First-principles data

DFT-PBE run on MgZnCdO3 [Cm] (remark: doubtful: it includes the strain energy of another functional's geometry) finished: MgZn2O3–MgCd2O3 mixing energy (Cm endmembers as reference) = 6.527 meV atom⁻¹